Calculated properties

## free-standing (001) slab of antipolar orthorhombic (Pbca) ZrO2 with 6 cation layers, (a, b, c) = (10.1, 5.3, 5.1) Å for indexing, 2:1 F-for-O exchange on both faces, 2 O replaced per face per 53 Å² cell
one-shot HSE06 on r2SCAN+rVV10 orbitals and geometries results
remark: this method missed its lab check; the k-mesh can miss a band edge
ionisation energy (from the bulk band edge, mean of both faces): 9.17 eV

## hydroxylated MgO(111) surface (13.1 bridging OH per nm²) after substitution of 1.1 OH per nm² with Br, 0.92 nm² supercell
r2SCAN+rVV10 results
shift of the vacuum level from the unmodified surface (against the potential deep in the slab): 1.37 eV

## missing As atom with added S near the Al2O3-on-As-terminated-In0.5Ga0.5As(001) interface, 1.1 Å deep in In0.5Ga0.5As, interface 1, top As-terminated In0.5Ga0.5As(001)/Al2O3 interface
HSE06 hybrid DFT results
remark: one site in one model; not checked against measurements
passivation reaction energy (negative if exothermic) exchanging atoms with orthorhombic S8 (Fermi level at mid-gap of In0.5Ga0.5As): -2.35 eV
passivation reaction energy (negative if exothermic) from H2S, releasing H2 (Fermi level at mid-gap of In0.5Ga0.5As): -1.92 eV

## Mo2C (Pbcn), Ir solute, chemical-potential range limited by precipitation of the pure elements or by vacancies forming spontaneously, without other compounds as competing phases
PBEsol on r2SCAN geometries results
remark: not checked against measurements; a lower, disordered structure isn't counted; this route is in doubt
equilibrium activation energy of diffusion as an interstitial, from its most stable site (Mo-rich): 5.17 eV
equilibrium activation energy of diffusion as an interstitial, from its most stable site (C-rich): 5.47 eV

## restructured C54 TiSi2(001) with 11.5 Br nm⁻² adsorbed on the initially bare surface, reaction 1/2 Br2(g) → Br(surface), 1.57 nm² supercell
RPBE//r2SCAN+rVV10 results
remark: not checked against measurements; a rebuilt layer, which a real surface needn't reach
mean reaction energy (from zero up to this coverage): -1.27 eV
mean reaction energy (from 7.7 per nm² up to this coverage): -0.79 eV

## α-cristobalite SiO2(101) with 4.9 single silanols per nm², band of the bend of OH bonded to Si (the higher in wavenumber of 2 such; one mode per cell) at the reacting site before the step Hf-O-H* + SiMe3(NMe2) → Hf-O-SiMe3* + HNMe2 (earlier: HfCl4 binds at O-H and loses Cl as HCl, then H2O replaces the grafted group's Cl with OH, releasing HCl (three times)), 1.6 nm² cell
DFT (PBEsol) results
remark: not checked against measurements; rough, from few k-points
infrared intensity (per cell, summed over both in-plane directions): 47 km/mol

## adsorbed Al(C2H5)2I splitting into adsorbed Al(C2H5)I and C2H5 on θ-CuAl2(101) (Al/Cu-terminated)
r2SCAN+rVV10//rev-vdW-DF2 results
remark: this method puts whole depositions too far uphill; a bond is so stretched that an adsorbate may be little more than its pieces
reaction energy (each species adsorbed separately): 0.04 eV

## SiH2(NHtBu)2 adsorbed on Ge(100)-(2×1), with one OH and one H on each dimer, and every OH on the same side of the row, coverage 0.39 per nm², intact
ωB97M-V//r2SCAN+rVV10 results
remark: not checked against measurements; at best metastable, as a reacted form is lower in r2SCAN+rVV10
adsorption energy (negative if bound): -0.98 eV

## otherwise H-covered Si(111), reaction I* + H* → HI(g) (recombinative desorption) at two neighbouring top atoms (Ge-I and Ge-H), 1.15 nm² cell
r2SCAN+rVV10 results
remark: this method missed its lab check on barriers; no saddle was found
activation barrier: 2.81 eV

## bare α-Al2O3(0001), C atom (bonded to 2 H, N and C) of intact adsorbed HNEtMe, coverage 0.73 per nm²
HSE06 ΔSCF on r2SCAN+rVV10 geometries results
core-level C 1s binding energy (from the vacuum level of the adsorbate-free surface, calibrated to one measured line): 291.70 eV

## gaseous Nb(NtBu)Br2, name: dibromo(tert-butylimido)niobium
binary-encounter-Bethe (BEB) theory on G0W0 levels//ωB97X-D3(BJ) results
remark: not checked against measurements
total electron-impact ionization cross section at 70 eV: 27.2 Å²
total electron-impact ionization cross section at 100 eV: 26.0 Å²
total electron-impact ionization cross section at 200 eV: 20.1 Å²
total electron-impact ionization cross section at 500 eV: 11.6 Å²
total electron-impact ionization cross section at 1000 eV: 6.95 Å²

## SiH2I2 on hydroxylated bixbyite In2O3(111) with 3.4 bridging OH per nm², molecular adsorbate, areal density 0.56 nm⁻²
r2SCAN+rVV10 results
remark: at best metastable, as a reacted form is lower in r2SCAN+rVV10
net Bader charge on the adsorbate: 0.13 e
vacuum level shift on adsorption: 1.11 eV

## clean GaAs(110), F atom (bonded to As of the surface) of reacted ClF3 (split into Cl (on As), F (on As) and 2 × F (on Ga)), 0.74 nm⁻² coverage
r2SCAN ΔSCF on r2SCAN+rVV10 geometries results
remark: not checked against measurements; other products may be lower
core-level F 1s binding-energy shift (relative to F bonded to Cl in gaseous ClF3, a mean over 3 such atoms): -3.99 eV
initial-state part of the F 1s shift (relative to F bonded to Cl in gaseous ClF3, a mean over 3 such atoms): -2.14 eV
final-state (screening) part of the F 1s shift (relative to F bonded to Cl in gaseous ClF3, a mean over 3 such atoms): -1.85 eV

## bare (0001)-oriented Ru, band of the Ru-C stretch of C bonded to O and Ru (one mode per cell) at the reacting site before the step W(CO)5* → W(CO)4* + CO* (earlier: W(CO)6 dissociates at its bond to CO), 1.0 nm² surface cell
r2SCAN+rVV10 results
remark: such values missed their lab check in r2SCAN+rVV10
harmonic wavenumber: 489 cm-1

## SiO2 (amorphous, Si:OH = 6:1, model formula Si36O75H6), one NO molecule, at the minimum-energy site of one simulation cell, centre 3 Å from the closest atom of the guest-free glass, closest contact N···O = 3.00 Å
r2SCAN on r2SCAN+rVV10 geometries results
remark: not checked against measurements; the glass is a bond-switching model; the search can miss sites where the gas takes an electron or reacts
solution energy (from the free gas, negative if bound): -0.12 eV

## association complex formed by HfI4 and SiH(CH3)3 in the gas phase before they exchange ligands to yield HfHI3 and SiI(CH3)3, spin-zero state
PW6B95-D3(BJ)//ωB97X-D3(BJ) results
remark: not checked against measurements
enthalpy at 298 K relative to the separated reactants: -38.6 kJ/mol

## polar orthorhombic (Pca21) Hf0.5Zr0.5O2 with Ca on 6.25% of the cation sites and compensating vacancies on 3.12% of the O sites, clamped to the polar phase's (001) plane at 0% biaxial strain, in its own lowest orientation, one quasi-random Hf15Zr15Ca2O62 cell
r2SCAN+rVV10 results
remark: not checked against measurements
shortest edge of the pseudocubic cell: 5.045 Å
middle edge of the pseudocubic cell: 5.104 Å
longest edge of the pseudocubic cell: 5.257 Å

## amorphous Ga-Zn mixed oxide with a molar Ga-to-Zn ratio of 5:1, Ga atom (bonded to 4 O; 3.67 Å from the defect) at interstitial H (charge -1; as a hydroxyl; nearest metals Ga at 2.4 Å, Ga at 2.5 Å, Ga at 2.5 Å, Ga at 2.7 Å and Ga at 2.9 Å)
r2SCAN meta-GGA results
remark: not checked against measurements; a learned potential made the glass; metals trap two of the electrons; includes a lasting rearrangement of the glass; without the cell's charged background, about 0.2 eV higher per unit of positive charge; with the core hole its sign may differ
initial-state Ga 1s binding-energy shift (relative to its element's mean in the defect-free film): 0.46 eV
initial-state Ga 1s binding-energy shift (relative to the same atom without the defect): 0.11 eV

## the gas-phase abstraction Ru(C2H5)Cp(CO)2 + O → Ru(CH3CH)Cp(CO)2 + OH
r2SCAN-D4//ωB97X-D3(BJ) results
remark: the same calculation in ωB97M-V missed its lab check on transition metals' reaction enthalpies
reaction enthalpy at 298 K: -52.5 kJ/mol

## wurtzite GaN (P63mc), W interstitial defect, charge +2, spin 1, about Cs symmetry, nucleus: Ga with 3 N at 1.87 to 2.09 Å, 1 W at 2.38 Å and 5 Ga at 2.45 to 2.72 Å, part of the defect, 2.38 Å from the atom with the most spin
r2SCAN on HSE06 geometries results
remark: the isotropic part lacks core polarization; in a test radical the isotropic part was over 25% off the all-electron value
isotropic ⁶⁹Ga hyperfine coupling a: -227 MHz
axial ⁶⁹Ga hyperfine coupling b (A∥ = a + 2b): -5.34 MHz

## amorphous In-Ga-Zn oxide (In:Ga:Zn = 3:1:1), O atom (neighbours In at 2.15 Å (which has 5 O), In at 2.17 Å (5 O), In at 2.27 Å (6 O), In at 2.38 Å (6 O); 2.65 Å from the defect) at an O vacancy (charge +2; the missing O was bonded to 4 In; nearest metals In at 2.2 Å, In at 2.4 Å, In at 2.5 Å, In at 2.8 Å and Zn at 3.3 Å)
LAK ΔSCF on r2SCAN geometries results
remark: not checked against measurements; a learned potential made the glass; includes a lasting rearrangement of the glass; without the cell's charged background, about 0.2 eV higher per unit of positive charge
core-level O 1s binding-energy shift (relative to its element's mean in the defect-free film): 0.36 eV

## amorphous In-Zn mixed oxide with a molar In-to-Zn ratio of 2:1, O atom (bonded to 2 In and 2 Zn; 3.03 Å from the defect) at interstitial H (charge +1; as a hydroxyl; nearest metals Zn at 2.4 Å, Zn at 2.6 Å, In at 2.7 Å, In at 2.9 Å and In at 2.9 Å)
LAK on r2SCAN geometries results
remark: such values missed their lab check; a learned potential made the glass; the sign means little, as η is near 1
quadrupole coupling C_Q of ¹⁷O: -1.95 MHz

## reaction SiH2I2* → SiHI2* + H* on Si-terminated IrSi(011) (axes b < a < c) precovered with 4.4 PF3 per nm², supercell area of 1.57 nm²
harmonic transition-state theory on RPBE//rev-vdW-DF2 results
remark: an adsorbed state may be short-lived; the barrier may be too low, as DFT didn't follow the whole path
log10 of the backward rate constant in s⁻¹ (300 °C, per site at unit coverages): 4.3

## In on Hf's site near the interface of amorphous HfO2 on amorphous InGa3Zn2O8, 0.4 Å into the amorphous HfO2 from interface 1, at a site bonded to 6 O
TASK results
remark: one site in one model; a metastable level in HSE06; involves a charge at which the stack's own anions bond to each other; not converged with the cell's size; the same calculation in HSE06 missed its lab check
transition level above valence band of amorphous InGa3Zn2O8 (+1/0): 1.12 eV